AlPtLa (Pnma) by r2SCAN -> rms displacement at 298 K (La, a) 0.091 Å, rms displacement at 298 K (La, b) 0.090 Å, rms displacement at 298 K (La, c) 0.095 Å, rms displacement at 298 K (Pt, a) 0.090 Å, rms displacement at 298 K (Pt, b) 0.090 Å, rms displacement at 298 K (Pt, c) 0.096 Å
Y<sub>2</sub>S<sub>3</sub>O<sub>12</sub> (R-3c), free carriers (electrons) by r2SCAN + spin-orbit coupling (remark: The electrons are so heavy that they may hop rather than move in bands, which the calculation assumes) -> highest power factor over relaxation time (300 K) 6.2 ×10¹⁰ W/(m K² s), highest power factor over relaxation time (600 K) 9.0 ×10¹⁰ W/(m K² s), highest power factor over relaxation time (900 K) 11 ×10¹⁰ W/(m K² s)
scheelite-type MoBaO<sub>4</sub> (I4<sub>1</sub>/a) by r2SCAN -> percent change of axes for 1 percent of volume (a) 0.29, percent change of axes for 1 percent of volume (c) 0.43
FeSi-type RuSi (P2<sub>1</sub>3) by HSE06 + spin-orbit coupling -> undoped conductivity over relaxation time (600 K) 0.065 ×10¹⁸ per Ω m s, undoped conductivity over relaxation time (900 K) 0.82 ×10¹⁸ per Ω m s
Mg<sub>3</sub>CaO<sub>4</sub> (Pmmm), at 600 K by r2SCAN -> lattice thermal conductivity within one 100 nm grain (a) 4.9 W/(m K), lattice thermal conductivity within one 100 nm grain (b) 3.6 W/(m K), lattice thermal conductivity within one 100 nm grain (c) 3.4 W/(m K)
Li<sub>2</sub>BaMgP<sub>2</sub>O<sub>8</sub> (P-3), free carriers (electrons) by r2SCAN + spin-orbit coupling -> Seebeck coefficient at 600 K (doping 1e+18 per cm³) -546 μV/K, Seebeck coefficient at 600 K (doping 1e+19 per cm³) -354 μV/K, Seebeck coefficient at 600 K (doping 1e+20 per cm³) -201 μV/K, Seebeck coefficient at 600 K (doping 1e+21 per cm³) -113 μV/K
ZnLaCsTe<sub>3</sub> (Cmcm), free carriers (electrons) by HSE06 + spin-orbit coupling -> Seebeck coefficient at 900 K (doping 1e+18 per cm³) -628 μV/K, Seebeck coefficient at 900 K (doping 1e+19 per cm³) -430 μV/K, Seebeck coefficient at 900 K (doping 1e+20 per cm³) -235 μV/K, Seebeck coefficient at 900 K (doping 1e+21 per cm³) -84 μV/K
MnMgCa<sub>3</sub>O<sub>6</sub> (R-3c) by r2SCAN+U -> rms displacement at 298 K (Ca, c) 0.072 Å, rms displacement at 298 K (Ca, perpendicular to c) 0.073 Å, rms displacement at 298 K (Mg, c) 0.061 Å, rms displacement at 298 K (Mg, perpendicular to c) 0.077 Å, rms displacement at 298 K (Mn, c) 0.052 Å, rms displacement at 298 K (Mn, perpendicular to c) 0.056 Å
VGa<sub>3</sub>O<sub>7</sub> (R3m) by r2SCAN -> electronic permittivity 3.88, ionic permittivity 6.05, refractive index 1.97, birefringence 0.002, reflectance below the gap 0.107, electronic polarisability 15.3 Å³ per formula unit
CaSr<sub>2</sub>S<sub>3</sub> (P-3m1), valence-band holes by HSE06 + spin-orbit coupling -> Seebeck coefficient at 900 K (doping 1e+18 per cm³) 705 μV/K, Seebeck coefficient at 900 K (doping 1e+19 per cm³) 507 μV/K, Seebeck coefficient at 900 K (doping 1e+20 per cm³) 313 μV/K, Seebeck coefficient at 900 K (doping 1e+21 per cm³) 143 μV/K
AuAg<sub>5</sub>F<sub>4</sub> (Cm) by r2SCAN -> largest Pockels coefficient 3.14 pm/V, largest n3r 58.2 pm/V, largest n3r over the permittivity along the field 5.13 pm/V
CrY<sub>2</sub>O<sub>6</sub> (I-42m) by r2SCAN -> elastic constant (C11) 182 GPa, elastic constant (C12) 109 GPa, elastic constant (C13) 105 GPa, elastic constant (C33) 210 GPa, elastic constant (C44) 8.8 GPa, elastic constant (C66) 76.4 GPa